{"compound": "Hg2PaF6", "space_group": "P-31m", "method": "DFT-r2SCAN", "450 nm reflectance [%]": 13, "550 nm reflectance [%]": 6, "633 nm reflectance [%]": 4, "650 nm reflectance [%]": 3}
{"compound": "Cu4GaGe", "space_group": "Imma", "method": "DFT-r2SCAN", "E_form [eV/atom]": 0.0}
{"compound": "K2Pt(CN)4Cl2", "space_group": "P2_1/c", "method": "DFT-r2SCAN", "C–N nearest-neighbor distance [Å]": 1.16, "Pt–C nearest-neighbor distance [Å]": 2.00, "Pt–Cl nearest-neighbor distance [Å]": 2.36, "K–N nearest-neighbor distance [Å]": 2.84}
{"compound": "Pd4Se", "space_group": "Fdd2", "method": "DFT-r2SCAN", "maximum ρλ over the transport axes [×10⁻¹⁶ Ω m²]": 36.2}